N on C's site with added H near the interface of nitrided SiO2 on the polar faces of 4H-SiC, 6.4 Å into the 4H-SiC from interface 1, the Si face, (0001), of 4H-SiC against nitrided SiO2 by HISS (remark: one site in one model; a metastable level in HSE06; the passivant doesn't stay bonded at the defect; the same calculation in HSE06 missed its lab check) => transition level above valence band of 4H-SiC (+1/0) 0.70 eV
Sn adatom at a close-packed Ir(100) step by PBEsol (remark: the same calculation in r2SCAN+rVV10 missed its lab check on metal adatoms) => adsorption energy at the step's foot, from the free atom (negative if bound) -6.149 eV
Si(110) surface with all other sites capped by H, gain peak (mostly the Si-H stretch of SiH bonded to three Si; the lower in wavenumber of 2 such) in the infrared difference spectrum (after less before, reacting groups only, field normal to the surface, 20 cm-1 line width) of the step Ga(CH3)3(g) → Ga(CH3)2* + CH3* (at two bonded surface atoms (bare Si and bare Si)), 1.3 nm² cell by r2SCAN+rVV10 (remark: the product may have lower forms) => harmonic wavenumber 2116 cm-1
amorphous In-Ga-O with In:Ga = 1:1, O atom (bonded to 1 In and 3 Ga at 1.94 to 2.18 Å), defect-free, quenched sample 6 by r2SCAN (remark: such values missed their lab check; a learned potential made the glass) => quadrupole coupling C_Q of ¹⁷O 2.19 MHz, field-gradient asymmetry η 0.28
the gas-phase protolysis SiF3NH2 + NH3 → SiF2(NH2)2 + HF by transition-state theory with Eckart tunneling on PBE0-D3(BJ)//ωB97X-D3(BJ) (remark: the same calculation in ωB97M-V missed its lab check on rates) => log10 of the rate constant in cm³ molecule⁻¹ s⁻¹ (100 °C, high-pressure limit) -25.4, log10 of the rate constant in cm³ molecule⁻¹ s⁻¹ (200 °C, high-pressure limit) -23.0, log10 of the rate constant in cm³ molecule⁻¹ s⁻¹ (300 °C, high-pressure limit) -21.4, log10 of the rate constant in cm³ molecule⁻¹ s⁻¹ (400 °C, high-pressure limit) -20.3
hexagonal GaN, interstitial H atom paired with S at the N position (H_i–S_N), in its lowest form at each charge by HSE06 (remark: not checked against measurements) => change in formation energy at a hydrostatic volume change of -1.5% (charge 0) 306 meV, change in formation energy at a hydrostatic volume change of +1.5% (charge 0) -298 meV, change in formation energy at -2% biaxial strain in the (001) plane (charge 0) 569 meV, change in formation energy at +2% biaxial strain in the (001) plane (charge 0) -553 meV, change in formation energy at -1% strain under uniaxial stress along [100] in the most favourable orientation (charge 0) 92 meV, change in formation energy at +1% strain under uniaxial stress along [100] in the most favourable orientation (charge 0) -97 meV
zinc-blende InP (space group F-43m, cubic), P vacancy paired with Be at the In position (V_P–Be_In), in its lowest form at each charge by DD-r2SCAN => relaxation volume (charge 0) -28.8 Å³, slope of the formation energy with tensile biaxial strain in the (001) plane (charge 0, minimum over orientations) 95 meV/%, slope of the formation energy with tensile biaxial strain in the (001) plane (charge 0, maximum over orientations) 158 meV/%, slope of the formation energy with tensile strain under uniaxial stress along [110] (charge 0, minimum over orientations) 19 meV/%, slope of the formation energy with tensile strain under uniaxial stress along [110] (charge 0, maximum over orientations) 138 meV/%
amorphous In-Ga-Zn oxide (In:Ga:Zn = 2:1:1), Zn atom (bonded to 4 O; to 5 O without the defect; 1.88 Å from the defect) at an O vacancy (charge +2; the missing O was bonded to 2 Ga and 1 Zn; nearest metals Ga at 1.8 Å, Zn at 1.9 Å, Ga at 2.7 Å, Ga at 2.7 Å and Ga at 3.4 Å) by r2SCAN (remark: such values missed their lab check; a learned potential made the glass; the sign means little, as η is near 1) => quadrupole coupling C_Q of ⁶⁷Zn 42.3 MHz, field-gradient asymmetry η 0.92
pristine (-111) facet of m-ZrO2, C atom (bonded to 3 H and C) of intact adsorbed EtCOOH, coverage 0.75 per nm² by HSE06 ΔSCF on r2SCAN+rVV10 geometries (remark: its lab check passed, but had no case like this; at best metastable, as a reacted form is lower; a bond of the surface opens) => core-level C 1s binding energy (from the vacuum level of the adsorbate-free surface, calibrated to one measured line) 289.75 eV
(0001)-oriented α-Al2O3 with a hydroxylated surface (15.3 bridging OH sites/nm²), band of the C-C stretch of CH2 bonded to C and Ru (mixed with the umbrella of CH3 bonded to C; scissor of CH2 bonded to C and Ru; the higher in wavenumber of 2 such; one mode per cell) at the reacting site after the step Ru(dmbd)(CO)3 → Ru(dmbd)(CO)2* + CO (dmbd = 2,3-dimethylbutadiene), 1.4 nm² cell by r2SCAN+rVV10 (remark: such values missed their lab check in r2SCAN+rVV10; the product may have lower forms) => harmonic wavenumber 1344 cm-1, harmonic wavenumber with D in place of H 1039 cm-1
F at the Σ19 (116)[1-10] symmetric tilt grain boundary in bcc W, most stable interstitial site, one solute atom per 0.62 nm² by r2SCAN (remark: this method missed its lab check) => segregation energy from a substitutional site in bulk W (negative if bound) -3.92 eV
the gas-phase ligand exchange TiHI3 + AlH3 → TiH2I2 + AlH2I by r2SCAN-D4//ωB97X-D3(BJ) (remark: not checked against measurements) => reaction enthalpy at 298 K 46.8 kJ/mol
Ge(100)-(2×1):H, one H per surface dimer atom, reaction Ge-H* + InMe3 → Ge-Me* + InHMe2 (ligand's swap with surface hydrogen), 1.28 nm² cell by transition-state theory on rev-vdW-DF2//r2SCAN+rVV10 (remark: not checked against measurements) => log10 of the rate constant of crossing the barrier in s⁻¹ (from the adsorbed state, 300 °C) 2.7, log10 of the rate constant of crossing the barrier in s⁻¹ (from the adsorbed state, 400 °C) 4.1
Ti at the Σ11 (332)[1-10] symmetric tilt grain boundary in fcc Cu, substituting for Cu, 3.34 solute atoms per nm² by LAK + Landauer transport (remark: the same calculation in r2SCAN missed its lab check on pure metals' clean boundaries; may not be converged) => specific resistance added to the clean boundary's 0.232 fΩ m², specific resistance 0.419 fΩ m², mean electron reflection probability 31.9 %, Landauer conductance per area 0.7630 ×10¹⁵ S/m²
ZrHfO4 (space group Cmmm, orthorhombic), Ce at the Zr position (Ce_Zr), with the pure elements as reservoirs by HSE06 (remark: a hybrid suits this metal reservoir poorly; not checked against measurements) => formation energy with Fermi level in mid gap 0.37 eV, most stable charge with Fermi level in mid gap 0.00 e, formation energy with Fermi level at valence band top (charge 0) 0.37 eV, formation energy with Fermi level at valence band top (charge -1) 3.76 eV
orthorhombic Pmc2₁ MgZnO2 with Hf at 2.6×10²¹ cm⁻³ on 12.5% of Mg sites, ordered alloy, periodic array of neutral dopants, at the undoped r2SCAN lattice, site symmetry m, no spin-orbit coupling by r2SCAN (remark: not checked against measurements; the host is distorted throughout the cell) => mean energy of the Hf d level in the conduction band (above the valence band edge) 6.44 eV, bottom of the Hf d level in the conduction band (above the valence band edge) 5.23 eV, top of the Hf d level in the conduction band (above the valence band edge) 9.48 eV, filling of the Hf d level in the conduction band 0.0 %, share on Hf of the Hf d level in the conduction band 41 %
amorphous In-Ga-O with In:Ga = 1:5, Ga atom (bonded to 5 O; 2.54 Å from the defect) at interstitial H (charge +1; as a hydroxyl; nearest metals Ga at 2.4 Å, Ga at 2.5 Å, Ga at 2.6 Å, Ga at 2.8 Å and Ga at 3.1 Å) by LAK on r2SCAN geometries (remark: such values missed their lab check; a learned potential made the glass; includes a lasting rearrangement of the glass) => quadrupole coupling C_Q of ⁷¹Ga -14.1 MHz
Ruddlesden-Popper Ba5Zr4O13, stress-free, space group Ccce by r2SCAN+rVV10 (remark: not checked against measurements; its symmetry isn't settled) => share of O in the valence band edge 0.99, share of Zr in the conduction band edge 0.89, share of Ba in the conduction band edge 0.07
β-Ga2O3, Cl at the O position paired with Ca at the Ga position (Cl_O–Ca_Ga), charge +1, spin 1/2, on the O site with 3 Ga at a mean 1.91 Å and the Ga site with 6 O at a mean 2.00 Å, about C1 symmetry, nucleus: Ca with 5 O at 2.11 to 2.36 Å and 1 Cl at 2.55 Å, part of the defect, 2.36 Å from the atom with the most spin by DD-PBE0 on HSE06 geometries => net spin on the atom (in its Voronoi cell) -0.003 electrons
Rh (space group Fm-3m), cleavage through a sheet of Ag on Rh sites in the (111) plane, 4.0 Ag per nm² or 1 per 4 primitive cells of the plane, neutral cell, cut between atomic planes 2.19 Å apart by PBEsol on rescaled r2SCAN geometries (remark: not checked against measurements; may be of another magnetic state) => change in the rigid work of separation per Ag atom (from the pure crystal's) -0.82 eV, peak traction (in rigid separation, estimated at r2SCAN's peak opening) 33.3 GPa, relative change in the peak traction (from the pure crystal's, estimated at r2SCAN's peak opening) -11.9 %
polar orthorhombic (Pca21) ZrO2 with Ba on 6.25% of the cation sites and compensating vacancies on 3.12% of the O sites, clamped to the polar phase's (001) plane at +2% biaxial strain, in its own lowest orientation, one quasi-random Zr30Ba2O62 cell by PBEsol (remark: not checked against measurements) => energy relative to the polar Pca21 film -17.1 meV per formula unit
wurtzite AlN (space group P6_3mc, hexagonal), Ga at the Al position paired with B at the Al position (Ga_Al–B_Al), charge +1, spin 1/2, about C1 symmetry, nucleus: Al with 4 N at 1.87 to 1.90 Å, 1.9 Å from the atom with the most spin by r2SCAN on HSE06 geometries => quadrupole coupling eQVzz/h of ²⁷Al 5.24 MHz, net spin on the atom (in its Voronoi cell) 0.000 electrons
monolayer of MoS2 with S replaced by F at 2.9 per nm², recoil ejection of MoF from the surface, kick along the outward normal to the group MoF as a whole with ligands that it shared with its neighbours, which has 5 Mo-S and 1 F-Mo bonds to the surface and whose Mo lies 1.53 Å below the highest atom, 1.40 nm² cell at 0 K by r2SCAN molecular dynamics (remark: not checked against measurements) => outward kinetic energy left to the MoF once it has escaped (estimated after a recoil of 14.24 eV) 0.35 eV, outward kinetic energy left to the MoF once it has escaped (estimated after a recoil of 15.01 eV) 0.77 eV, outward kinetic energy left to the MoF once it has escaped (estimated after a recoil of 15.84 eV) 0.94 eV
manganese substituted on an Si site at the coincidence interface of tetragonal MoSi2(110) with O-terminated low (α) quartz SiO2(0001), one solute atom per 1.59 nm², matched at 9:7 surface cells, rotated by 19°, SiO2 strained by 4.4% and 4% by PBEsol (remark: not checked against measurements; an idealized interface, with no sites tried inside the SiO2; the partner has distorted) => segregation energy from a substitutional site in bulk MoSi2 (negative if bound) (most stable site) -1.30 eV